tetragonal Ni4FeAl5 (P4/mmm) by PBEsol -> calculated density 6.055 g/cm^3, mean nearest-neighbour distance 2.464 angstrom, lattice constant a 2.862 angstrom, cell length c 14.25 angstrom, mean distance d_avg of the 12 nearest atoms from the Ni site 2.607 angstrom
C2H8ZnN2O4Te2 (P21/c), at 8 GPa by N12 -> calculated minimum vertical band gap 2.081 eV